DFT results

Within BEEF-vdW on rev-vdW-DF2 geometries, an ordered monolayer of the thiol C11H24OS (R-SH → RS* + ½ H2, R = 11-hydroxyundecyl) on bare Ir(111) (3.93 molecules per nm², 1 per cell) (remark: this kind of calculation missed its lab check; such changes were mostly too negative) is found to have a work function shift relative to the uncoated surface of -2.05 eV.
The recoil ejection of SiF from the surface of (2×1)-reconstructed Si(100) surface with one Cl per dimer atom, of which 0.8 per nm² are then replaced with F (single 8.288 eV recoil event, entire SiF fragment knocked perpendicularly away from the surface, initially held by 3 Si–Si bonds with its Si atom 1.95 Å lower than the highest atom, lateral cell area 1.18 nm², 0 K) was studied in r²SCAN molecular dynamics, where its force on the SiF group directed back towards the surface at 105.31 fs equals 0.50 eV/Å and its force on the SiF group directed back towards the surface at 128.18 fs equals 0.37 eV/Å.
Within r²SCAN-D4/SMD//B3LYP-D4, the aqueous cleavage of the Ge-Si bond of GeH2(SiH3)-SiH3 (a cluster model of SiGe) by F⁻ (4 further explicit waters, etchant at 1 mol/L, direct path with no adduct) (remark: this method missed its lab check; the change with temperature is unreliable; ωB97M-V's barriers for Ge and SiGe are far above those from measured etch rates) is found to have a log10 of the Eyring rate constant per bond (s⁻¹) at 80 °C and 1 M etchant of -14.0.
An O atom (bonded to 3 In and 1 Zn; 1.79 Å from the defect) at interstitial H (charge +1; as a hydroxyl; nearest metals In at 2.3 Å, In at 2.5 Å, In at 2.6 Å, Zn at 2.7 Å and In at 2.8 Å) in amorphous phase of In-Ga-Zn-O with 3:2:1 cation stoichiometry was studied in r2SCAN meta-GGA (remark: not checked against measurements; a learned potential made the glass; without the cell's charged background, about 0.2 eV higher per unit of positive charge; with the core hole its sign may differ), where its O 1s BE shift (initial state only) vs. mean O BE of the defect-free film equals 0.04 eV and its O 1s binding energy shift in the initial-state approximation, relative to the same atom without the defect equals 0.19 eV.
A pair made of lithium substituting for zinc and aluminum substituting for zinc (LiZn–AlZn) in monoclinic InGaZnO$_4$ [P2/m] (Ga and Zn ordered in rows, charge +1, spin 1/2, about C1 symmetry, nucleus: O with 2 Ga at 1.85 to 2.12 Å and 2 Zn at 2.06 to 2.08 Å, 2.6 Å from the atom with the most spin) was studied in r²SCAN on HSE06 geometries (remark: in a test radical the isotropic part was over 25% off the all-electron value), where its a$_{iso}$(¹⁷O) equals -11.1 MHz and its anisotropic ¹⁷O hyperfine coupling constant b (A∥ = a + 2b) equals -16.4 MHz.
nitrogen vacancy near the Si$_3$N$_4$/Si(001) interface (2.3 Å into a-Si$_3$N$_4$ from interface 2, 3 Si neighbors, E$_F$ = E$_{VBM}$(Si), N$_2$ molecule reference) was studied in HISS (remark: one site in one model; includes a wider rearrangement of the stack; the carrier is trapped on other atoms nearby; its rebonding leaves an atom further out short of a bond; not checked against measurements), where its E^f (q = 0) equals 3.96 eV.
substitutional La on the Ta site in amorphous Cu$_{50}$Ta$_{50}$ (mean value over the sites sampled) was studied in r2SCAN meta-GGA (remark: not checked against measurements; a learned potential made the glass; only 2 sites gave a value), where its substitution energy relative to bulk La and bulk Ta equals 1.87 eV.
Within r²SCAN+rVV10, a rearranged configuration of a-SiO$_2$ with free surface OH after HF adsorption at 0.7 molecules/nm² (simulation cell with a 1.45 nm² cross-section parallel to the surface) (remark: a rebuilt layer, which a real surface needn't reach; one patch of a glass that a learned potential made) is found to have a mean F-Si bond distance for added F coordinated to 1 Si of 1.568 Å.
Within HSE06 on r²SCAN+rVV10 geometries, a ZrSe$_2$-supported SnSSe layer (Se-Sn-S upward) in AbC BaC registry (stacking notation starts at the bottom, capitals mark anions, common in-plane lattice imposed on the layers) (remark: not checked against measurements) is found to have a theoretical energy gap of 1.0 eV.
A Zn atom (bonded to 4 O at 1.91 to 2.16 Å) (the higher in coupling of 2 such) in amorphous ternary oxide containing gallium and zinc in a mole ratio of 1 to 5 (quenched structure 6, no defects) was studied in r²SCAN with semicore states (remark: such values missed their lab check; a learned potential made the glass; the sign means little, as η is near 1), where its ⁶⁷Zn quadrupolar coupling constant C_Q equals 31.3 MHz.
An O atom (of a hydroxyl; neighbours Zn at 1.99 Å (which has 4 O), Zn at 2.07 Å (4 O), In at 2.17 Å (5 O); H at 1.022 Å; 1.02 Å from the defect) at interstitial H (charge +1; as a hydroxyl; nearest metals Zn at 2.4 Å, Zn at 2.5 Å, Zn at 2.5 Å, Zn at 2.6 Å and In at 2.7 Å) in amorphous In-Zn oxide (In:Zn = 1:5) was studied in LAK with a full core hole on r²SCAN geometries (remark: such values missed their lab check; a learned potential made the glass), where its defect-induced shift of the same atom's O K-edge onset equals 1.61 eV and its O K-edge XANES centroid shift (same atom, with defect minus without) equals 1.29 eV.
oxygen interstitial (O_i) in amorphous In-Zn oxide with In:Zn = 2:1 (where, in charge state 0, a peroxide bond joins an O with 2.21 and 2.37 Å bonds to In and an O with 2.18 and 2.18 Å bonds to In, E$_F$ at the conduction band bottom, referenced to half the energy of O$_2$) was studied in HSE06 (relaxed in HSE06) (remark: a learned potential made the glass; not checked against measurements, and a related check on crystals missed; one site in one model; includes a lasting rearrangement of the glass), where its defect formation energy E^f[X^q] for q = 0 equals 0.64 eV, its defect formation energy E^f[X^q] for q = -1 equals 0.70 eV and its defect formation energy E^f[X^q] for q = -2 equals -0.58 eV.
Within PBEsol on HSE06 geometries, a pair made of titanium substituting for silicon and a silicon-on-carbon antisite defect (TiSi–SiC) in 4H-SiC (4H polytype, charge +1, spin 1/2, on the quasi-cubic site of C and the quasi-cubic site of Si, about C3v symmetry, nucleus: Ti with 4 C at 1.97 to 2.16 Å and 4 Si at 2.49 to 2.57 Å, part of the defect, 2.49 Å from the atom with the most spin) (remark: transition-metal guests' couplings missed their lab check; the orbital term is left out, and may be large) is found to have a dipolar hyperfine constant T for ⁴⁷Ti (A∥ = a$_{iso}$ + 2T) of -5.03 MHz.
Within r²SCAN+rVV10//rev-vdW-DF2, cleavage of CHC* into C2* and H* on CsCl-structured RuSi(110) with Ru/Si termination and 14.4 preadsorbed Si per nm² (0.97 nm² of surface per periodic cell) (remark: the same calculation in rev-vdW-DF2 missed its lab check on clean surfaces' barriers; the surface itself rearranges; the barrier may be too high, as the path starts above the reactants' lowest state) is found to have a reverse reaction barrier with respect to separately adsorbed products of 1.33 eV.
Within transition-state theory on HSE06-D3(BJ)//r²SCAN+rVV10, the reaction O-Sn(iPr)(NMe2)2* + H2O → O-Sn(iPr)(NMe2)(OH)* + HNMe2 (co-reactant's ligand exchange; following O-H* + Sn(iPr)(NMe2)3 → O-Sn(iPr)(NMe2)2* + HNMe2; the grafted Sn is bonded to one O and two OH of the surface) on hydroxylated β-Ga$_2$O$_3$(010) surface (5.8 terminal OH nm⁻², 5.8 bridging OH nm⁻²) (cell cross-section 1.37 nm² parallel to the surface) (remark: r2SCAN+rVV10 missed its lab check on barriers; a barrierless path may exist; a higher saddle may lie on the way; the barrier may be largely the molecule's release from another site; the products lie above the transition state; the reference surface relaxed to a lower form) is found to have a decadic logarithm of the rate per available site in 1/s, from the gas phase over the barrier, at 1 Torr and 200 °C of 1.9, a decadic logarithm of the rate per available site in 1/s, from the gas phase over the barrier, at 1 Torr and 300 °C of 1.7, a decadic logarithm of the rate per available site in 1/s, from the gas phase over the barrier, at 1 Torr and 400 °C of 1.6, a log10(k/s⁻¹) from the adsorbed state at 100 °C of 1.9, a log10(k/s⁻¹) from the adsorbed state at 200 °C of 4.1 and a log10(k/s⁻¹) from the adsorbed state at 300 °C of 5.5.
Within optB88-vdW//rev-vdW-DF2, the reaction NiCl* → Ni* + Cl* on Ni/Si-terminated NiSi(010) (axes b < a < c) (remark: this method puts whole depositions too far uphill) is found to have a reaction energy with each species adsorbed separately of -0.16 eV.